{"compound": "SrCaHfAlO6", "space_group": "F-43m", "system": "-3% biaxial strain in the (001) plane", "method": "optB88-vdW", "density of states within about 0.2 eV of the Fermi level [states/eV per atom]": 0.426}
{"compound": "monoclinic Ge2As2STe4", "space_group": "#8", "system": "lattice fixed to that of Ge2In2STe4", "method": "DFT (PBEsol)", "density of states within about 0.2 eV of the Fermi level [states/eV per atom]": 0.330}
{"compound": "monoclinic RuIr5", "space_group": "#12", "system": "-2.4% [001] uniaxial strain", "method": "DFT-LDA", "density of states within about 0.2 eV of the Fermi level [states/eV per atom]": 0.816, "energy relative to the unstrained cell [meV/atom]": 17.18, "uniaxial stress, positive in tension [GPa]": -16.90}
{"compound": "rhombohedral WNbCSi", "space_group": "#160", "system": "(0001) biaxial strain, ε = +1.2%", "method": "DFT (PBE)", "density of states within about 0.2 eV of the Fermi level [states/eV per atom]": 0.760, "mean Fermi velocity [10⁵ m/s]": 3.899, "energy relative to the unstrained cell [meV/atom]": 2.307, "mean in-plane stress, positive in tension [GPa]": 2.305}
{"compound": "orthorhombic CdB4Ge", "space_group": "#47", "method": "DFT-LDA", "density of states within about 0.2 eV of the Fermi level [states/eV per atom]": 0.235}
{"compound": "Sr2TiBiO6", "space_group": "P4/mmm", "system": "on the lattice of Sr2TiNbO6", "method": "DFT-LDA", "density of states within about 0.2 eV of the Fermi level [states/eV per atom]": 0.082}
{"compound": "cubic MgPb3", "space_group": "#221", "method": "TPSS", "remark": "doubtful", "density of states within about 0.2 eV of the Fermi level [states/eV per atom]": 0.426, "mean Fermi velocity [10⁵ m/s]": 6.975}
{"compound": "monoclinic Ru5Rh", "space_group": "#12", "system": "(001) biaxial strain, ε = +1.6%", "method": "r2SCAN+rVV10", "density of states within about 0.2 eV of the Fermi level [states/eV per atom]": 1.059}
{"compound": "Hf7Nb2", "space_group": "P-6m2", "method": "DFT (PBEsol)", "density of states within about 0.2 eV of the Fermi level [states/eV per atom]": 1.012}
{"compound": "ZrMoO6", "space_group": "Pmm2", "system": "-3% biaxial strain in the (100) plane", "method": "r2SCAN meta-GGA", "density of states within about 0.2 eV of the Fermi level [states/eV per atom]": 0.911}
{"compound": "NiCu", "space_group": "P-6m2", "method": "vdW-DF-C09", "remark": "doubtful: the k-mesh, or the interpolation on it, may be too coarse", "density of states within about 0.2 eV of the Fermi level [states/eV per atom]": 0.848, "mean Fermi velocity [10⁵ m/s]": 3.402}
{"compound": "rhombohedral ordered Sn0.25Si0.25Ge0.5", "space_group": "#160", "system": "(10-10) biaxial strain, ε = +1%", "method": "PW91", "density of states within about 0.2 eV of the Fermi level [states/eV per atom]": 0.044}